Calculated properties

We ran r²SCAN+rVV10 on the reaction Ru(cymene)(chd·H)* + H2 → RuH(cymene)* + chd·H2 on methylated amorphous SiO2 (a model of SiOCH), with 2.8 Si-CH3 and 1.4 OH per nm², carrying the product of O-H* + Ru(cymene)(chd) → O-Ru(cymene)(chd·H)* (1.45 nm² cell) (remark: one patch of a glass that a learned potential made; the slab may have a lower form) and found that its d_TS(H–C) of the bond formed in the reaction is 1.63 Å, its d_TS(Ru–H) of the bond formed in the reaction is 1.65 Å, its H-H distance at the transition state, for a bond that the reaction breaks is 1.06 Å, its Ru–C separation at the saddle point for the bond that breaks is 2.31 Å, its lower bound on ν_imag of the transition state is 762 1/cm and its ΔE_ZPE of the transition state with respect to the isolated reactants is 0.07 eV.
When the reaction O-H* + O-AlEt2* → (O)2AlEt* + C2H6 (later ligand exchange; following O-H* + AlEt3 → O-AlEt2* + C2H6; the grafted Al is bonded to one O and one OH of the surface) on hydroxylated α-Al2O3(0001) surface (15.3 bridging OH nm⁻²) (1.37 nm² cell) is calculated with r²SCAN+rVV10, the transition-state interatomic distance of the H–C bond made in the reaction is 1.37 Å, the transition-state interatomic distance of the Al–O bond made in the reaction is 2.20 Å, the R(O-H) in the transition-state geometry, bond broken is 1.24 Å, the R(Al-C) in the transition-state geometry, bond broken is 2.22 Å and the lower bound on the magnitude of the imaginary frequency at the transition state is 1047 1/cm.
When the reaction N-AlEt2* + H → N-AlEt* + C2H6 (ligand's removal by a hydrogen atom; following N-H* + AlEt3 → N-AlEt2* + C2H6; the grafted Al is bonded to one N and one NH2 of the surface) on AlN(10-10) fully covered by NH2 on the top Al sites and H on the top N sites, one per site (0.93 nm² cell) is calculated with r²SCAN+rVV10, the transition-state interatomic distance of the H–C bond made in the reaction is 1.49 Å, the R(Al-C) in the transition-state geometry, bond broken is 2.20 Å and the lower bound on the magnitude of the imaginary frequency at the transition state is 1010 1/cm.
When the reaction O-H* + HfCp2Me2 → O-Hf(C5H5)2Me* + CH4 (HfCp2Me2 = bis(cyclopentadienyl)dimethylhafnium) on hydroxylated monoclinic ZrO2(-111), with 4.5 bridging OH per nm² (1.33 nm² cell) is calculated with r²SCAN+rVV10, the d_TS(H–C) of the bond formed in the reaction is 1.49 Å, the d_TS(Hf–O) of the bond formed in the reaction is 2.13 Å, the O–H separation at the saddle point for the bond that breaks is 1.14 Å, the Hf–C separation at the saddle point for the bond that breaks is 2.63 Å, the lower bound on ν_imag of the transition state is 873 1/cm and the ΔE_ZPE of the transition state with respect to the isolated reactants is -0.03 eV.
When the reaction O-H* + Ru(tmm)(CO)3 → O-Ru(CO)3(tmm·H)* (Ru(tmm)(CO)3 = tricarbonyl(trimethylenemethane)ruthenium) on amorphous WO3 with an OH density of 4.1 nm⁻², as a model of native W oxide (1.46 nm² cell) is calculated with r²SCAN+rVV10 (remark: one patch of a glass that a learned potential made), the d_TS(H–C) of the bond formed in the reaction is 1.31 Å, the d_TS(Ru–O) of the bond formed in the reaction is 3.24 Å, the O–H separation at the saddle point for the bond that breaks is 1.41 Å, the lower bound on ν_imag of the transition state is 808 1/cm and the ΔE_ZPE of the transition state with respect to the isolated reactants is -0.11 eV.
We ran r²SCAN+rVV10 on the reaction O-H* + Ru(chd)(CO)3 → O-Ru(CO)3(chd·H)* (Ru(chd)(CO)3 = tricarbonyl(1,3-cyclohexadiene)ruthenium) on TiN(111) covered by a complete O layer continuing the N sublattice, with H on one third of the O atoms (0.93 nm² cell) and found that its d_TS(H–C) of the bond formed in the reaction is 1.49 Å, its d_TS(Ru–O) of the bond formed in the reaction is 2.96 Å, its O–H separation at the saddle point for the bond that breaks is 1.25 Å and its lower bound on ν_imag of the transition state is 1374 1/cm.
When the reaction Si-H* + GaMe3 → Si-GaMe2* + CH4 (ligand exchange on a hydrogen-ended surface) on Si0.5Ge0.5(100)-(2×1), with one H on each dimer atom (1.22 nm² cell) is calculated with r²SCAN+rVV10 (remark: one random arrangement of the alloy), the transition-state interatomic distance of the H–C bond made in the reaction is 1.57 Å, the transition-state interatomic distance of the Ga–Si bond made in the reaction is 2.69 Å, the R(Si-H) in the transition-state geometry, bond broken is 1.85 Å, the R(Ga-C) in the transition-state geometry, bond broken is 2.17 Å and the lower bound on the magnitude of the imaginary frequency at the transition state is 1114 1/cm.
We ran r²SCAN+rVV10 on the reaction NH3(g) + C2H5* → NH2* + C2H6(g) (exchange with a surface group; the molecule's H atom bonds to the surface group's C atom, and the rest of the molecule stays on the surface) at a surface Ga atom on otherwise bare GaN(11-20) (a neighbouring N bears H, 1.14 nm² cell) and found that its transition-state interatomic distance of the H–C bond made in the reaction is 1.41 Å, its R(N-H) in the transition-state geometry, bond broken is 1.41 Å, its R(Ga-C) in the transition-state geometry, bond broken is 2.18 Å and its lower bound on the magnitude of the imaginary frequency at the transition state is 1336 1/cm.